Calculated properties

According to r2SCAN+rVV10, a surface Al atom (bonded to 6 Al, and to N of the adsorbate; 0.6 Å above the adsorbate-free surface's top heavy atom) beside the adsorbed product of the step Hf(NMe2)4 → Hf(NMe2)3* + NMe2* on bare Al(111) (coverage 0.91 per nm²) (remark: the product may have lower forms) has a shortest bond length Al-Al of 2.86 Å, a longest bond length Al-Al of 2.91 Å and a bond length Al-N (to the adsorbate) of 1.84 Å.